DFT results

[DFT (r2SCAN)] Ta12O11 (I4/mmm): bulk modulus = 267 GPa
[r²SCAN+rVV10] Pd2Sn2S15 (P1): bulk modulus = 25 GPa
[r²SCAN+U] tetragonal TaVO₄ (I4₁md, No. 109): bulk modulus = 231 GPa
[DFT (r2SCAN)] tetragonal Fe₃Al₅ (P4/mmm, No. 123): bulk modulus = 125 GPa
[DFT-PBEsol] VS (Pnma): bulk modulus = 172 GPa
[DFT (r2SCAN)] triclinic Bi₈IrO₁₅ (P1, No. 1): bulk modulus = 42 GPa
[DFT (r2SCAN)] trigonal La₂MnAlSi₂ (P3̄m1, No. 164): bulk modulus = 74 GPa
[DFT (r2SCAN)] orthorhombic Sr₂HfO₃ (Immm, No. 71): bulk modulus = 98 GPa
[r²SCAN+rVV10] Cd2TeS (I-42d): bulk modulus = 52 GPa
[r²SCAN+rVV10] tetragonal Ba₂As (I4/mmm, No. 139): bulk modulus = 29 GPa
[DFT (r2SCAN)] CuMgO2 (C2/m): bulk modulus = 154 GPa
[DFT (r2SCAN)] cubic Ti₇FeC₆N₂ (Fm3̄m, No. 225): bulk modulus = 272 GPa